Computed values

According to transition-state theory on r2SCAN+rVV10 (no better than guessing on published processes), the initial uptake of bis(ethylbenzene)molybdenum with no inhibitor on bare Mo(110) versus bare a-Al$_{2}$O$_{3}$ (precursor supplied at 10 Pa) (remark: this method missed its lab check on sticking probabilities; first steps on ideal surfaces, not a film's selectivity; one patch of a glass that a learned potential made; this approach missed its lab check on selectivity; uptake on Mo(110) may be too high; uptake on bare Al2O3 is rough) has a lg of the Mo(110)/bare Al$_{2}$O$_{3}$ uptake rate ratio at 350 °C of 6.3.